Computed values

[DFT (r2SCAN)] xenotime-type HoAsO4: volume = 12.9 Å3/atom
[DFT (r2SCAN)] InSe (211) surface [I4/mmm]: surface energy = 0.22 J/m2
[TASK] defect chalcopyrite CdGa2Se4 [I-4]: TASK-calculated energy separation between the lowest direct gap and the fundamental gap = 0.00 eV
[DFT (r2SCAN)] Sc6Fe2Hg [Immm] (remark: with spin-orbit coupling): energy above the convex hull of competing phases = 62 meV atom⁻¹
[Boltzmann equation in the hybrid HSE06] CuCd2(PO4)2 [P-1] (remark: without scattering by spins): ratio of largest to smallest principal lattice thermal conductivity at room temperature from the phonon Boltzmann equation at the HSE06 level = 1.41, κL along the lowest-κ direction at room temperature (HSE06, BTE) = 3.31 W/mK, mean phonon thermal conductivity at room temperature from Boltzmann transport with the HSE06 hybrid functional = 4.09 W/mK
[DFT (r2SCAN)] Hf2AuSb3 [P-4m2]: theoretical band-gap energy = 0.00 eV
[anisotropic Eliashberg theory in PBEsol] NbRhSi [Pnma]: Tc (aniso. Eliashberg) = 0.0 K
[r2SCAN+rVV10] CuAlTeS [Cc]: formation energy from the elements = -0.64 eV atom⁻¹
[DFT (r2SCAN)] Ca6TiO8 [Fm-3m]: ρ_calc = 3.31 g/cm³, energy above the convex hull of competing phases = 15 meV atom⁻¹, atomization energy per atom = 5.94 eV atom⁻¹
[r2SCAN with independent particles and HSE06's gap, where absorption reaches 1 per μm] BiMg2O2(AsO4) [Cmcm]: absorption onset (α = 1 μm⁻¹) = 5.00 eV
[a fit to the RPA's screening (on r2SCAN's bands)] Li2C6N9H2Cl [P1]: reciprocal screening length = 1.30 Å⁻¹
[DFT (r2SCAN)] La3HgO2 [Immm]: lowest principal value of ρe-ph at room temperature from the r2SCAN functional = 48.96 μΩ-cm
[hybrid DFT (HSE06)] ZrO2 [C2/m]: static εr = 14.4 [experimental value: ZrO2 (phase not stated): static permittivity = 25]
[Boltzmann equation in r2SCAN+rVV10] K2NaGaAs2 [Ibam]: relative coherence contribution to the lattice thermal conductivity at room temperature (BTE, r2SCAN) = 7.00 %, ratio of largest to smallest principal lattice thermal conductivity at room temperature from the phonon Boltzmann equation at the r²SCAN level = 2.21, smallest principal value of the lattice thermal conductivity tensor at room temperature from the Boltzmann transport equation with r²SCAN = 1.22 W/mK, mean phonon Γ/ω at room temperature (r2SCAN BTE) = 1.90 %, average lattice thermal conductivity at room temperature (r2SCAN+rVV10) = 1.97 W/mK
[r2SCAN, for the best-conducting or the mean polarisation] Nb5Si3 [P6_3/mcm] (remark: above a zero of ε1 at 0.37 eV that is too damped to count): lowest plasmon energy for the most conductive or the average polarisation = 20.03 eV
[r2SCAN+U] Ba2MoO4 [Immm]: volume = 15.8 Å3/atom
[DFT (r2SCAN)] MnPdSb6 (021) surface [C2/m]: surface energy = 0.57 J/m2
[DFT (r2SCAN)] VFe3Si2 [P-3m1]: volume = 10.8 Å3/atom
[strained cells' levels (r2SCAN, without spin-orbit coupling)] GaAl2N3 [Cm]: valence-band deformation potential = 3.4 eV
[DFT (r2SCAN)] RbCO [I4/mmm]: formation energy from the elements = -0.91 eV atom⁻¹
[TASK] Mg2Al2Se5 [P-3m1]: TASK-calculated energy separation between the lowest direct gap and the fundamental gap = 0.00 eV
[r2SCAN+rVV10] LiNdCl4 [I4_1/a]: volume = 23.6 Å3/atom
[DFT (r2SCAN)] Sr3LaMn2O8 [Amm2]: ρ_calc = 5.76 g/cm³, energy above the convex hull of competing phases = -12 meV atom⁻¹, atomization energy per atom = 5.67 eV atom⁻¹, DOS at the Fermi level = 0.06 per eV per atom
[DFT (r2SCAN)] CuAlGeSe4 [I-4]: r2SCAN-BTE phonon thermal conductivity at room temperature, maximised over all directions = 7.49 W/mK
[hybrid DFT (HSE06)] Y2TeSe2 [Pnma]: theoretical lowest direct bandgap = 0.84 eV
[Boltzmann equation in r2SCAN+U] Sr2VCl6 [P2_1/c]: κC/(κP + κC) at room temperature (r2SCAN+U phonon BTE) = 21.34 %, mean relative phonon linewidth at room temperature (BTE, r2SCAN+U) = 4.03 %
[linear response in r2SCAN] CuNb2CS2 [P3m1]: r2SCAN electron-phonon coupling constant λ including any spin-orbit correction = 0.63
[DFT (r2SCAN)] ScTaB4 [Immm]: bulk modulus = 260 GPa
[DFT (r2SCAN)] HfZr2C [R-3m], (10-14) surface: workfunction = 4.01 eV
[DFT (r2SCAN)] Ca3GaAs3 [Pnma]: r2SCAN phonon thermal conductivity κph in the direction of best heat conduction at room temperature = 3.06 W/mK
[Ziman's formula (on r2SCAN's electron-phonon coupling, with PBEsol's spin-orbit correction)] LiMgIrIn [F-43m], spin-orbit: if heavy: d ln ρe-ph/dT at room temperature (r2SCAN, SOC-corrected where applicable) = 0.364 % per K
[DFT (r2SCAN)] NiPt3Si4 [P2_1/m]: electrical resistivity at 300 K = 23.0 μΩ-cm